First-principles data

1. TiN(111), with a full layer of O in the places of the next N, and H on one O in three, reaction O-H* + Ru(dmbd)(CO)3 → O-Ru(CO)3(dmbd·H)* (Ru(dmbd)(CO)3 = tricarbonyl(2,3-dimethylbutadiene)ruthenium), 0.93 nm² cell: optB88-vdW//r2SCAN+rVV10 (remark: r2SCAN+rVV10 missed its lab check on barriers; crowded by its periodic images) energy barrier with respect to the adsorbed state 1.54 eV, TS energy relative to separated reactants 0.59 eV
2. chlorinated monoclinic HfO2(-111), with 2.3 terminal Cl and 6.9 bridging Cl per nm², reaction Cl* + RuO4 → RuO4Cl* (bound by one of its O in the place of that Cl), 1.31 nm² cell: rev-vdW-DF2//r2SCAN+rVV10 (remark: r2SCAN+rVV10 missed its lab check on barriers; includes the strain of a crowded layer) energy barrier with respect to the adsorbed state 1.13 eV, TS energy relative to separated reactants 0.85 eV